Simulation summary

[HSE] TiBaOF4 (110) surface (Pbcm, #57), terminated by F over Ba, from the bulk band edges: VBM depth below vacuum = 7.98 eV
[PBE0] wurtzite aluminum nitride, defect pair of a Zr-for-Al substitution and a missing N atom: pair binding energy (Zr_Al (q = +1) + V_N (q = +2) ⇌ (Zr_Al–V_N) (q = +3), positive = bound) = -0.69 eV, pair binding energy (Zr_Al (q = +1) + V_N (q = +1) ⇌ (Zr_Al–V_N) (q = +2), positive = bound) = -0.29 eV, pair binding energy (Zr_Al (q = +1) + V_N (q = 0) ⇌ (Zr_Al–V_N) (q = +1), positive = bound) = 1.27 eV, pair binding energy (Zr_Al (q = 0) + V_N (q = 0) ⇌ (Zr_Al–V_N) (q = 0), positive = bound) = 2.58 eV, pair binding energy (Zr_Al (q = 0) + V_N (q = -1) ⇌ (Zr_Al–V_N) (q = -1), positive = bound) = 3.16 eV, pair binding energy (Zr_Al (q = -1) + V_N (q = -1) ⇌ (Zr_Al–V_N) (q = -2), positive = bound) = 3.58 eV
[r²SCAN] ScInB2O6 (10-17) surface (R-3, #148), terminated by a half layer of InO2 over BO: E_surf = 1.19 J m-2
[r2SCAN with HSE06 band edges] ordered In0.125Al0.875N (Cm, #8), H at an interstitial site, under the most favorable growth conditions for the defect: E_form at the VBM (q = +1) = -0.91 eV, E_form at the VBM (q = -1) = 5.53 eV